DFT results

DD-PBE0 on HSE06 geometries gives an Au–N defect pair (Au_Si–N_Si) in diamond cubic Si (Fd-3m) (charge 0, spin 1, about C3v symmetry, nucleus: Si with 4 Si at 2.34 to 2.36 Å, 3.84 Å from the atom with the most spin, mean of 6 alike) (remark: the ground state is unsure) an integrated spin magnetization in the atom's Voronoi volume of 0.044 electrons. r2SCAN on HSE06 geometries gives interstitial Fe (Fe_i) in beta-Si3N4 (charge -2, spin 1, about Cs symmetry, nucleus: Si with 4 N at 1.79 to 1.89 Å and 1 Fe at 2.29 Å, 2.29 Å from the atom with the most spin, mean of 2 alike) an integrated spin magnetization in the atom's Voronoi volume of -0.087 electrons. DFT-HSE06 predicts that interstitial N in monoclinic HfO2 (P21/c) (charge +2, spin 1/2, about C1 symmetry, nucleus: Hf with 7 O at 2.03 to 2.26 Å and 1 N at 2.93 Å, 2.93 Å from the atom with the most spin) has an integrated spin magnetization in the atom's Voronoi volume of 0.007 electrons, an integrated s spin density inside the atomic PAW sphere of 0.001 electrons, a local p-channel spin population (PAW-sphere projection) of 0.001 electrons and an integrated d spin density inside the atomic PAW sphere of 0.004 electrons. DD-PBE0 on HSE06 geometries predicts that interstitial N (N_i) in β-SiC (3C polytype, charge 0, spin 1/2, about C2v symmetry, nucleus: Si with 4 C at 1.85 to 1.89 Å, 4.41 Å from the atom with the most spin, mean of 4 alike) has an integrated spin magnetization in the atom's Voronoi volume of 0.006 electrons.